Computed values

Within PET-OMAD-S (machine-learned potential), Na2In2GeS6 [Cc] (under uniaxial strain of +1.5% in the [100] direction) is found to have an elastic strain energy of 0.213 meV/atom and an axial stress under uniaxial loading (tensile positive) of 0.222 GPa. Ca3SiO [Imma] (+1% biaxial strain in the (001) plane) was studied in PET-OMAD-S (machine-learned potential), where its elastic strain energy equals 1.781 meV/atom and its average in-plane stress (tensile positive) equals 1.383 GPa. Within rSCAN, GaAl [R-3m] (-3% (0001) biaxial strain) (remark: doubtful: the k-mesh, or the interpolation on it, may be too coarse) is found to have an elastic strain energy of 1.532 meV/atom and an average in-plane stress (tensile positive) of -0.425 GPa. TiCoCuAl [P4mm] ((001) biaxial strain, ε_∥ = +1.6%, ε_⊥ = 0) was studied in PET-OMat-S (machine-learned potential), where its elastic strain energy equals 5.632 meV/atom and its average in-plane stress (tensile positive) equals 4.131 GPa. Within revPBE, tetragonal PbTiO3 (under uniaxial strain of -0.8% in the [001] direction) is found to have an elastic strain energy of 0.178 meV/atom and an axial stress under uniaxial loading (tensile positive) of -0.271 GPa. AlSb (under uniaxial strain of -1.6% in the [110] direction) was studied in PBEsol, where its elastic strain energy equals 1.850 meV/atom and its axial stress under uniaxial loading (tensile positive) equals -1.280 GPa. Within PBEsol, Cd2SSe [R3m] (+2% (0001) biaxial strain) is found to have an elastic strain energy of 5.687 meV/atom and an average in-plane stress (tensile positive) of 1.823 GPa. Within PBEsol, cubic BaZrO3 [Pm-3m] (-2.25% biaxial strain in the (001) plane, other dimensions held) is found to have an elastic strain energy of 20.40 meV/atom and an average in-plane stress (tensile positive) of -10.36 GPa.